We ran HISS on neutral v_Ni (next to 4 Al and 8 Pt) in Pt4Ni3Al2 (C2/m) (supercell of 36 atoms) and found that its DOS near EF (about ±0.4 eV) is 0.304 states/eV per atom, its spin polarisation near the Fermi level is 1.27 %, its total spin moment ms of the cell is 11.13 Bohr magnetons and its maximum atom-resolved spin moment is 0.992 Bohr magnetons.
We ran PBEsol on Ag4Cu3 (R-3m) and found that its DOS near EF (about ±0.4 eV) is 0.279 states/eV per atom.
We ran SevenNet-l3i5 (machine-learned potential) on neutral v_Ti (site 2 of 3) in Ti6TaAlC4 (P-6m2) (supercell size: 48 atoms, reference: pure elements) and found that its formation enthalpy is 4.60 eV.
We ran r2SCAN on Hf2SnSiO8 (Imm2) and found that its formation energy is -3.03 eV/atom.
When MnTiVS4 (Cm) is calculated with r2SCAN, the DOS near EF (about ±0.2 eV) is 0.284 states/eV per atom, the spin polarisation near the Fermi level is 60.02 % and the maximum atom-resolved spin moment is 4.289 Bohr magnetons.
We ran PBEsol on the (100) Zr2AgAl2 surface (P4/mbm) (d_slab = 6.6 Å) and found that its γ_surf is 1.98 J m-2.
We ran vdW-DF2 on the (110) surface of HfTiMnRh (P4mm) (10.9 Å film) and found that its total magnetic moment per atom is 0.19 μB per atom.
When a neutral Ti-on-Sr antisite in cubic SrTiO3 (Pm-3m) (40-atom cell, from the pure elements) is calculated with HSE06 (remark: doubtful: it includes the strain energy of another functional's geometry), the formation enthalpy is 3.76 eV.
We ran r2SCAN-L on CuRhF6 (R-3) and found that its maximum atom-resolved spin moment is 0.884 Bohr magnetons.
We ran r2SCAN+D3(BJ)-ATM on neutral W_Ti in Ta3WTi2C6 (P-1) (supercell of 24 atoms) and found that its DOS near EF (about ±0.4 eV) is 0.298 states/eV per atom.
When neutral Fe_i in alpha-FeMoO4 (supercell size: 24 atoms, reference: pure elements) is calculated with PBEsol, the formation enthalpy is 2.27 eV.
We ran r2SCAN on Pt substituting for Ge in beta-MoGe2 (I4/mmm) (1 in 18) and found that its a is 3.313 Å, its cell parameter along the c axis is 8.284 Å, its average bond length at the dopant site (10 nearest neighbors) is 2.718 Å and its relative variation of the volume per atom is 0.751 %.
When S substituting for Cu (2-fold site) in Cu4O3 (I41/amd) (1 in 16) is calculated with r2SCAN, the DOS near EF (about ±0.4 eV) is 0.298 states/eV per atom, the spin polarisation near the Fermi level is 22.04 %, the total spin moment ms of the cell is 7 Bohr magnetons and the maximum atom-resolved spin moment is 0.625 Bohr magnetons.
When the (11-20) MgScIr2Ga2 surface (P-3m1) (d_slab = 6.5 Å) is calculated with r2SCAN, the DOS near EF (about ±0.2 eV) is 0.419 states/eV per atom.
We ran r2SCAN on FeCoNi2 (P4/mmm) and found that its DOS near EF (about ±0.4 eV) is 0.590 states/eV per atom, its spin polarisation near the Fermi level is -53.30 % and its maximum atom-resolved spin moment is 3.047 Bohr magnetons.
We ran HSE06 on the (10-11) surface of KSnF3 (R-3) (5.3 Å film) and found that its calculated minimum direct energy gap is 4.928 eV.
When neutral v_Cu (next to 8 Al, 5 Cu and 1 Mn) in MnCu3Al4 (P4/mmm) (supercell of 32 atoms) is calculated with r2SCAN+rVV10, the DOS near EF (about ±0.4 eV) is 0.269 states/eV per atom, the spin polarisation near the Fermi level is -11.63 %, the total spin moment ms of the cell is 11.71 Bohr magnetons and the maximum atom-resolved spin moment is 3.164 Bohr magnetons.
When Pb_Mg (14-fold site) in Mg3La4Ge (P4/mmm) (site fraction 1/12) is calculated with HSE06, the energy of substitution is -1.25 eV.
When the (10-10) ScNi2Sb surface (P63/mmc) (d_slab = 10.9 Å) is calculated with SevenNet-l3i5 (machine-learned potential), the γ_surf is 1.57 J m-2.
When CsAsH2 (Cm) is calculated with HSE06, the calculated largest energy gap near the Fermi level is 2.699 eV and the calculated highest occupied to lowest unoccupied eigenvalue gap is 2.699 eV.
We ran PBEsol on NaAg5As2S8 (Pm) and found that its E_onset (α = 10 μm⁻¹) is 1.633 eV, its reflectance at 589 nm is 25.90 %, its 589 nm refractive index is 2.869, its 193 nm refractive index is 2.206 and its imaginary part of the refractive index at 193 nm is 1.274.
When Mn2Fe2Co3Ni9 (Pmm2) is calculated with MS0 (remark: doubtful: it includes the strain energy of another functional's geometry), the formation energy is -0.17 eV/atom.
When La2PtSi2 (C2/m) is calculated with rVV10, the DOS near EF (about ±0.4 eV) is 0.663 states/eV per atom.
We ran r2SCAN on NbPdZn2 (P4/mmm) and found that its a is 2.934 Å, its cell parameter along the c axis is 6.928 Å, its mass density is 9.194 g/cm3, its mean nearest-neighbour distance is 2.658 Å and its shortest interatomic distance is 2.610 Å.